DFT results

Crystal & System & Method & Remark & Stable charge with the Fermi level at the VBM of 4H-SiC [e] & Stable charge with the Fermi level at the CBM of 4H-SiC [e] \\
\hline
V_O near the SiO$_2$/4H-SiC(1$\bar{1}$00) interface & layer: amorphous SiO$_2$, distance from interface 2: 5.5 Å, bonded atoms: 2 Si & DFT (r2SCAN) & one site in one model; shallow levels aren't counted & 2 & 0.00 \\